{"formula": "Na2PdO3", "sg": "C2/m", "case": "neutral Li interstitial, 36-atom cell", "xc": "DFT (PBEsol)", "remark": "doubtful: the cell isn't fully relaxed", "cell spin magnetic moment [μB]": 1, "largest single-site spin moment (m_max) [μB]": 0.483}
{"formula": "GaIn2P2Sb", "sg": "I-4m2, no. 119", "case": "(100) face, 8.4 Å film", "xc": "HISS", "computed E_gap [eV]": 1.33}
{"formula": "Al7P3As4", "sg": "P1, no. 1", "case": "Ge_As center (site 4 of 4), 1 in 8", "xc": "DFT (PBEsol)", "remark": "doubtful", "ΔE_sub [eV]": 1.80}
{"formula": "WPt5Zn4", "sg": "P4/mmm", "case": "(110) surface, 3.9 Å film", "xc": "HSE06 hybrid DFT", "remark": "doubtful: it includes the strain energy of another functional's geometry", "surface formation energy [J m⁻²]": 1.95}
{"formula": "Ag3Mg4Ge", "sg": "R-3m, no. 166", "case": "V_Mg^0 center (14-fold site), 32-atom cell, from the pure elements", "xc": "r2SCAN meta-GGA", "formation energy [eV]": 1.17}
{"formula": "HfTaTe2Se2", "sg": "P2/m", "xc": "r2SCAN+D3(BJ)", "lattice constant a [Å]": 6.605, "b-axis length [Å]": 3.696, "unit cell dimension c [Å]": 6.426, "ρ [g/cm³]": 8.188, "average nearest-neighbour interatomic distance [Å]": 2.683, "mean interatomic distance between tellurium and its 3 nearest neighbouring atoms [Å]": 2.819}
{"formula": "Ta7Se12", "sg": "C2/m, no. 12", "xc": "r2SCAN meta-GGA", "remark": "doubtful: it includes the strain energy of another functional's geometry", "formation energy from the elements [eV per atom]": -0.89}
{"formula": "InScYN3", "sg": "P4/nmm, no. 129", "xc": "AM05", "computed largest gap near EF [eV]": 0.422, "computed energy of the lowest unoccupied state relative to the highest occupied state [eV]": 0.422}
{"formula": "Al6In2AsPSb6", "sg": "Cm, no. 8", "xc": "r2SCAN meta-GGA", "conduction-band effective mass [m0]": 0.12}
{"formula": "Sr4SbBr5", "sg": "C2/m, no. 12", "case": "(010) face, 9.2 Å film", "xc": "GAM", "EA [eV]": 2.89}
{"formula": "AlRh5", "sg": "P4/mmm, no. 123", "case": "(110) face, 7.7 Å film", "xc": "r2SCAN+SOC", "DOS near EF (about ±0.2 eV) [states/eV per atom]": 1.471}
{"formula": "Al4In3MgSr2", "sg": "P-4m2, no. 115", "case": "Sn_Al center (site 1 of 3), 1 in 16", "xc": "r2SCAN meta-GGA", "lattice constant a [Å]": 4.626, "unit cell dimension c [Å]": 11.85, "mean dopant–neighbour distance over the 4 closest atoms [Å]": 2.924, "change in average atomic volume [%]": 1.275}
{"formula": "GaLaSe2", "sg": "Pmn21, no. 31", "case": "V_Ga^0 center, 32-atom cell", "xc": "HSE06 hybrid DFT", "computed largest gap near EF [eV]": 1.925, "computed energy of the lowest unoccupied state relative to the highest occupied state [eV]": 0.000}
{"formula": "RhPdCuAl", "sg": "F-43m", "case": "neutral Rh-on-Pd antisite, 32-atom cell", "xc": "optB86b-vdW", "DOS near EF (about ±0.4 eV) [states/eV per atom]": 0.484}
{"formula": "In2Nb5", "sg": "C2/m, no. 12", "xc": "MACE-MPA-0 (machine-learned potential)", "formation energy from the elements [eV per atom]": 0.02}
{"formula": "InLaMgSr", "sg": "F-43m, no. 216", "case": "(110) face, 11.2 Å film", "xc": "r2SCAN meta-GGA", "average nearest-neighbour interatomic distance [Å]": 3.362, "film thickness t from the outermost nuclear positions [Å]": 9.062, "closest atom–atom distance [Å]": 3.247}
{"formula": "SnGa3Ni4Sr2", "sg": "C222, no. 21", "case": "Li_Ga center (4-fold site), 1 in 9", "xc": "r2SCAN meta-GGA", "DOS near EF (about ±0.4 eV) [states/eV per atom]": 0.595}
{"formula": "Cu2Fe4Ti5Zr", "sg": "I4/mmm, no. 139", "xc": "r2SCAN meta-GGA", "optical reflectivity at a wavelength of 589 nm [%]": 52.89, "index of refraction n for 589 nm light": 3.952, "extinction coefficient k at 589 nm": 3.006, "index of refraction n for 193 nm light": 0.885, "extinction coefficient k at 193 nm": 2.447}
{"formula": "triclinic CaSi2O5", "case": "In_Si center (site 5 of 5), 1 in 8", "xc": "r2SCAN+D3(BJ)", "ΔE_sub [eV]": 7.09}
{"formula": "SnNi2Sb", "sg": "P-6m2, no. 187", "xc": "MACE-MPA-0 (machine-learned potential)", "remark": "without LO-TO splitting", "top zone-centre optical mode [cm-1]": 241}
{"formula": "NiSiGe", "sg": "P4/mmm", "xc": "MACE-MPA-0 (machine-learned potential)", "average volume per atom [Å^3/atom]": 14.8}
{"formula": "Zr6Co6LiNi2", "sg": "Immm", "xc": "r2SCAN meta-GGA", "mean interatomic distance between nickel and its 4 nearest neighbouring atoms [Å]": 2.453}
{"formula": "Pt3TiSSe7", "sg": "Cm, no. 8", "case": "V_Pt^0 center (site 1 of 3), 24-atom cell, from the pure elements", "xc": "r2SCAN+D3(BJ)", "formation energy [eV]": 3.34}
{"formula": "Sn2CaTe3", "sg": "Immm, no. 71", "case": "(010) face, 9.4 Å film", "xc": "r2SCAN+SOC", "EA [eV]": 3.53}
{"formula": "Ta5Mo", "sg": "P4/mmm", "case": "neutral C interstitial, 24-atom cell, Mo-rich", "xc": "DFT (PBEsol)", "formation energy [eV]": -0.79}
{"formula": "Sc3InS6", "sg": "R3", "case": "Sb substituting for S (site 2 of 2), 1 in 24", "xc": "MACE-MPA-0 (machine-learned potential)", "ΔE_sub [eV]": 2.76}
{"formula": "Pt4Rh4Mo", "sg": "I4/mmm, no. 139", "xc": "DFT (PBEsol)", "DOS near EF (about ±0.2 eV) [states/eV per atom]": 0.965}
{"formula": "orthorhombic NiGe", "case": "(110) face, 5.8 Å film", "xc": "DFT (PBEsol)", "surface formation energy [J m⁻²]": 1.76}
{"formula": "CdO", "sg": "P63/mmc, no. 194", "case": "(0001) face, 4.7 Å film", "xc": "HSE06 hybrid DFT", "EA [eV]": 4.14}
{"formula": "GaBiO3", "sg": "Pmc21, no. 26", "case": "Mg_Bi center, 1 in 6", "xc": "DFT (PBEsol)", "ΔE_sub [eV]": -0.99}
{"formula": "Ba5Ge2Bi", "sg": "Fmmm", "case": "Si substituting for Ge, 1 in 8", "xc": "r2SCAN meta-GGA", "lattice constant a [Å]": 12.57, "b-axis length [Å]": 12.54, "unit cell dimension c [Å]": 16.30, "mean shortest interatomic distance from the doping site [Å]": 2.673, "change in average atomic volume [%]": -0.147}
{"formula": "Zn3MgSSe3", "sg": "P3m1, no. 156", "case": "(11-20) face, 7.9 Å film", "xc": "r2SCAN meta-GGA", "EA [eV]": 3.33}